First-principles data

free-standing (101) slab of tetragonal (P42/nmc) Hf<sub>0.5</sub>Zr<sub>0.5</sub>O<sub>2</sub> with 5 cation layers, 3.6 x 3.6 x 5.2 Å reference cell for hkl, interleaved Hf and Zr planes, top and bottom surfaces each with 6 H<sub>2</sub>O adsorbed per 45 Å² cell by r2SCAN+rVV10 (remark: not checked against measurements; some molecules are loosely bound and turn easily; sensitive to the arrangement of H; the k-mesh can miss a band edge) => bulk-referenced EA on the higher-vacuum-level side of the slab 0.94 eV, EA (bulk band edge, lower-vacuum-level surface) 0.88 eV
freestanding ZrO<sub>2</sub> membrane with (-111) faces and 3 cation layers, derived from the monoclinic P21/c polymorph, clean slab by r2SCAN+rVV10 (remark: not checked against measurements; the k-mesh can miss a band edge) => χ (bulk CBM, two-surface average) 3.01 eV